Simulation summary

At the rev-vdW-DF2 level, the band of the Si-Si stretch of SiH2 bonded to two Si (mixed with the Si-Si stretch of SiH3 bonded to Si; motion of the slab's own bonds; one mode per cell) at the reacting site after the step Si2H6(g) → Si2H5* + H* (at the two atoms of one dimer (bare Si and bare Si)) on Si(001)-(2×1) slab with the remaining surface sites passivated by hydrogen (supercell cross-section 2.4 nm²) (remark: the product may have lower forms) shows a mean length of the stretching bonds of 2.361 Å. According to DFT (r2SCAN), polar orthorhombic (Pca21) Hf0.5Zr0.5O2 ((001) film at +1% biaxial strain, one quasi-random Hf16Zr16O64 cell, single domain, axis 1 the long one and 3 along the polarization as counted from fluorite) (remark: not checked against measurements) has an elastic constant C44 of 89 GPa, an elastic constant C55 of 79 GPa and an elastic constant C66 of 117 GPa. According to hybrid DFT (HSE06), Cr on Al's site in In3AlAs4 (P-43m) (an ordered alloy) (remark: this method missed its lab check on levels) has an emission width at 300 K (hole capture at charge -1) of 0.21 eV. At the HSE06-D3//r2SCAN+rVV10 level, F2 adsorbed on α-cristobalite SiO2(101) with 4.9 Si-CH3 per nm² (coverage 0.61 per nm², reacted: split into CH3F (with CH3 from the surface, unbound) and F (on Si), 1 F-F bond opened) (remark: not checked against measurements; other products may be lower) shows a reactive adsorption energy from the gas (negative if exothermic) of -6.35 eV. At the hybrid DFT (HSE06) level, the point defect Cu_Ga in GaN (charge -1, spin 1/2, about Cs symmetry, nucleus: N with 3 Ga at 1.92 Å and 1 Cu at 1.96 Å, 1.96 Å from the atom with the most spin) shows an isotropic ¹⁴N hyperfine coupling a of 26.0 MHz, an axial ¹⁴N hyperfine coupling b (A∥ = a + 2b) of 7.07 MHz, a quadrupole coupling eQVzz/h of ¹⁴N of 0.12 MHz, a field-gradient asymmetry η of 0.04, a net spin on the atom (in its Voronoi cell) of 0.139 electrons and a net s spin on the atom (in its PAW sphere) of 0.010 electrons. At the DFT (PBEsol) level, the N-terminated rock-salt TaN(111) / C54 TiSi2(001) junction (listed from the bottom up, matched at 7:3 surface cells, strained by up to 0.3%, each crystal's close-packed rows turned from the last one's by 18°, with a the shortest axis and c the longest) (remark: the same calculation in r2SCAN missed its lab check; an idealized interface) shows a work of adhesion (between the lower TaN and the upper TiSi2) of 1.75 J/m². At the RPBE level, a silicon dangling bond back-bonded to three silicon atoms near the interface of Si2N2O with Si(001) (1.0 Å into the Si from interface 2, total charge 0, reaction: Si-H → H in one of that atom's back bonds) (remark: one path at one site in one model; the same calculation in HSE06 missed its lab check) shows a forward barrier of 1.54 eV, a reverse barrier of 0.21 eV and a reaction energy (final less initial state) of 1.34 eV. According to vdW-DF2, hexafluorobutadiene adsorbed on Ru(0001), with a quarter layer of O in hcp hollows (2×2) (not dissociated, surface concentration 0.99E14 cm-2) (remark: not checked against measurements; at best metastable, as a reacted form is lower in r2SCAN+rVV10; a bond of the surface opens) has an adsorption energy (negative if bound) of -0.74 eV. At the r2SCAN+rVV10 level, the reaction [CHO2]* + MoCl5 → Cl* + [CHO2]MoCl4* at a full inhibitor layer of HCOOH (bound by HCOOH + OH* → CHO2* + H2O; 4.5 per nm²), less one molecule per cell, on amorphous Al2O3 surface bearing 7.2 OH groups per nm² (simulation cell cross-section 1.11 nm²) (remark: not checked against measurements; one patch of a glass that a learned potential made; the slab has a lower form) shows a transition-state energy (relative to the separated reactants) of 0.01 eV and an activation barrier (from the adsorbed state) of 1.51 eV. At the RPA@PBEsol//r2SCAN+rVV10 level, adsorbed SiH4 on an unsupported WSe2 monolayer (not dissociated, surface concentration 0.66E14 cm-2) (remark: not checked against measurements) shows an adsorption energy (negative if bound) of -0.14 eV. According to hybrid DFT (HSE06), missing oxygen atom in amorphous In-Ga oxide with an In-to-Ga atomic ratio of 1:5 (averaged over sites) (remark: a learned potential made the glass; probably too shallow; leaves out levels buried in the valence band, so may be too shallow) has a filled Kohn-Sham defect level relative to the conduction band minimum (charge 0) of -2.01 eV. According to r2SCAN + T-matrix and Boltzmann transport, Y on In's site in ZnInGaO4 (R3m) (ordered model, neutral, 1e20 defects/cm³, averaged over directions) (remark: this method missed its lab check; the real, disordered material conducts heat much less well; probably a little high, from the phonon mesh) has a reduction of the lattice thermal conductivity at 300 K of 2.5 % and an added thermal resistivity at 300 K of 1.0 m K/kW. According to ωB97M-V/SMD//B3LYP-D4, hydrolytic cleavage of the silicon–nitrogen bond of the SiCN model compound Si(OH)3-NHCH3 facilitated by aqueous H3PO4 (3 additional explicit H₂O, etchant at 1 mol L⁻¹, associative reaction path) (remark: this method missed its lab check) has an electronic energy of the reactant complex relative to the separated reactants of -90.6 kJ/mol, an electronic energy of the first transition state relative to the separated reactants (Si-O forms) of -77.3 kJ/mol, an electronic energy of the first intermediate relative to the separated reactants (adduct) of -93.4 kJ/mol, an electronic energy of the second transition state relative to the separated reactants (H transfer) of -90.2 kJ/mol, an electronic energy of the second intermediate relative to the separated reactants (adduct) of -103.2 kJ/mol and an electronic energy of the third transition state relative to the separated reactants (Si-N breaks) of -70.3 kJ/mol. According to HSE06 on r2SCAN+rVV10 geometries, Hf0.5Zr0.5O2 + 6.25 at.% Ce (cation basis), orthorhombic Pbca, antipolar (on a (111) polar-phase template at +2% epitaxial strain, in its own energetically favored orientation, one Hf15Zr15Ce2O64 quasirandom configuration) (remark: not checked against measurements) has a theoretical band gap (counting any defect levels) of 3.91 eV. According to RPBE on r2SCAN+rVV10 geometries, one Pd atom on free-standing monolayer 1T-PtSe2 with two Se vacancies, one in each face and as close as they can be (remark: the same calculation in r2SCAN+rVV10 missed its lab check) has a binding energy (at its deepest site, against the free atom, positive if bound) of 3.29 eV, an energy relative to the free atom (at the transition state for passing through) of -1.28 eV, an energy relative to an adatom on the pristine sheet (at its deepest site) of -1.57 eV and an energy relative to an adatom on the pristine sheet (at the transition state for passing through) of 0.45 eV. According to RPBE ΔSCF on r2SCAN+rVV10 geometries, a Cl atom (bonded to B, and to W of the surface; one of 3 alike) of intact adsorbed BCl3 on clean (110) surface of tungsten (adsorbate coverage of 0.88 per nm²) (remark: not checked against measurements; at best metastable, as a reacted form is lower) has a core-level Cl 2p3/2 binding-energy shift (relative to Cl bonded to B in gaseous BCl3, after adding the adsorbate-free surface's work function) of -2.37 eV. At the ωB97M-V//r2SCAN+rVV10 level, the reaction [C11H19O2]* + Ru(EtCp)2 → EtCp* + [C11H19O2]Ru(EtCp) (Ru(EtCp)2 = bis(ethylcyclopentadienyl)ruthenium) at a full inhibitor layer of 2,2,6,6-tetramethyl-3,5-heptanedione (enol) (bound by Hthd + NH2* → C11H19O2* + NH3; 1.7 per nm²), less one molecule per cell, on a-Si3N4 with 4.3 NH2/nm² and 4.3 NH/nm² (simulation cell cross-section 1.16 nm²) (remark: not checked against measurements; from a constrained structure, not a true saddle; its edge-sharing tetrahedra may be unusually reactive; one patch of a glass that a learned potential made; the reference layer relaxed to a lower form; the slab has a lower form) shows a transition-state energy (relative to the separated reactants) of 6.56 eV. At the r2SCAN+rVV10 level, the etch step (*Si)3CH + HF(g) → (*Si)2CH2 + *SiF (HF breaking the C-Si back bond) on 4H-SiC(000-1), with one H on each top C atom (0.98 nm² cell) (remark: not checked against measurements; on the hexagonally stacked one of this polytype's two terraces) shows an adsorption energy before reaction (negative if bound) of -0.21 eV. At the r2SCAN+rVV10 level, single zirconium adatom on suspended monolayer MoSe2 (1H polytype) without defects (remark: not checked against measurements; assumes that the spin changes freely; a lower state that displaces an atom of the sheet isn't counted) shows a barrier to pass through the sheet from its deepest site of 1.15 eV. At the DFT (PBEsol) level, monoclinic (P21/c) HfO2 with V on 6.25% of the cation sites and N on 3.12% of the anion sites (stress-free, one quasi-random Hf30V2O62N2 cell) shows a mean static permittivity (at fixed strain) of 19.3, a lowest principal static permittivity (at fixed strain) of 16.4, a middle principal static permittivity (at fixed strain) of 20.6 and a highest principal static permittivity (at fixed strain) of 20.8. According to r2SCAN+rVV10 with HSE06 band edges, the point defect Al_i in InP (remark: a lower state may be missing) has a transition level above valence band (+2/+1) of 1.12 eV and a transition level below conduction band (+2/+1) of 0.29 eV. At the HSE06 on r2SCAN geometries level, an O atom (bonded to 2 In and 2 Zn; 3.47 Å from the defect) at an O vacancy (charge 0; the missing O was bonded to 2 In and 2 Zn; nearest metals Zn at 1.6 Å, Zn at 1.8 Å, In at 1.9 Å, In at 2.8 Å and Zn at 2.9 Å) in amorphous indium zinc oxide with an atomic In:Zn ratio of 1:3 (remark: such values missed their lab check; a learned potential made the glass; the sign means little, as η is near 1) shows a quadrupole coupling C_Q of ¹⁷O of 2.19 MHz. At the r2SCAN-D4//ωB97X-D3(BJ) level, the gas-phase dissociation MoO(NH2) → Mo(NH2) + O (remark: not checked against measurements; a structure keeps a stray imaginary mode) shows a bond dissociation energy at 0 K of 6.63 eV. According to hybrid DFT (HSE06), a stack of SiO2 on the polar faces of 4H-SiC (model 3) (interface 2, the C face, (000-1), of 4H-SiC against SiO2) (remark: one small model of the interface; this method missed its lab check) has a valence band offset (VBM of 4H-SiC less that of amorphous SiO2) of 2.64 eV and a conduction band offset (CBM of amorphous SiO2 less that of 4H-SiC) of 1.70 eV. At the RPBE//rev-vdW-DF2 level, CHCHCH adsorbed on Si-terminated tetragonal WSi2(112) (remark: the same calculation in rev-vdW-DF2 missed its lab check) shows a formation energy (against CH4(g) and H2(g)) of 3.92 eV. According to r2SCAN with half a core hole, an O atom (neighbours In at 2.12 Å (which has 6 O), In at 2.19 Å (6 O), In at 2.20 Å (6 O)) in amorphous InGaZnO_x (In/Ga/Zn molar ratio 10/1/1) (non-defective cell, melt-quench realization 1, spectrum broadened by 1 eV, photon energies calibrated using the experimental ZnO peak) (remark: such values missed their lab check; a learned potential made the glass) has an onset of the O K-edge absorption (where the cross-section reaches 0.25 Mb) of 530.99 eV, a centroid of the O K-edge absorption (over 528 to 548 eV) of 538.28 eV, a peak energy of the O K-edge absorption (1st of 2 peaks) of 533.4 eV and a peak energy of the O K-edge absorption (2nd of 2 peaks) of 537.5 eV. At the transition-state theory on ωB97M-V//r2SCAN+rVV10 level, the ligand transfer O* + Hacnac → O-H* + acnac* (acnac = 4-iminopent-2-en-2-olate), which hands acnac to a top Zn atom (originally bonded to 3 O) on bare wurtzite ZnO(10-10) (1.34 nm² cell) (remark: not checked against measurements) shows a log10 of the rate constant of crossing the barrier in s⁻¹ (from the adsorbed state, 150 °C) of 11.7, a log10 of the rate constant of crossing the barrier in s⁻¹ (from the adsorbed state, 250 °C) of 11.9 and a log10 of the rate constant of crossing the barrier in s⁻¹ (from the adsorbed state, 350 °C) of 12.1. According to r2SCAN+rVV10, a surface O atom (bonded to 3 Hf, and to Si of the adsorbate; 1.0 Å below the adsorbate-free surface's top heavy atom) beside intact adsorbed Si2Cl6 on hydroxylated (-111) surface of monoclinic HfO2 with 2.3 terminal and 2.3 bridging OH groups per nm² (adsorbate coverage of 0.76 per nm²) (remark: partly dissociated, with a bond stretched by over 18%; at best metastable, as a reacted form is lower) has a shortest bond length O-Hf of 2.22 Å, a longest bond length O-Hf of 2.43 Å and a bond length O-Si (to the adsorbate) of 1.74 Å. According to RPBE//r2SCAN+rVV10, the reaction O(surface) + F2(g) → 2 F(surface) + 1/2 O2(g) on initially unmodified, bare monoclinic ZrO2(-111) in which 5.3 O per square nanometre have each given way to 2 F (1.33 nm^2 surface supercell) (remark: not checked against measurements) has a mean reaction energy (from zero up to this coverage) of -4.51 eV. At the r2SCAN+rVV10//rev-vdW-DF2 level, the (213) surface plane of tetragonal NbAl3 (I4/mmm, No. 139) (outer planes as cut: Al/Nb/Al/Al at depths of 0.0/0.4/0.7/1.1 Å, axes: 3.8 × 3.8 × 8.6 Å) (remark: not checked against measurements) shows a work function of 4.30 eV. According to HISS, the point defect Fe_Si in zinc-blende SiGe (F-43m, No. 216) (alloy with ordered site occupancy, spin-only moment 5 μ_B at charge state -1, 4 μ_B at charge state -2) has a mass-weighted displacement ΔQ between the charge states (-1/-2) of 0.64 amu^½ Å and a largest displacement of an atom between the charge states (-1/-2) of 0.02 Å. According to DFT (r2SCAN), wurtzite Zn0.67Mg0.33O with La on 8.33% of the cation sites and compensating vacancies on 4.17% of the cation sites (stress-free, one quasi-random Zn26Mg16La4O48 cell, single domain) (remark: not checked against measurements) has an elastic constant C11 of 161 GPa, an elastic constant C12 of 92 GPa, an elastic constant C13 of 83 GPa, an elastic constant C33 of 152 GPa and an elastic constant C44 of 35 GPa.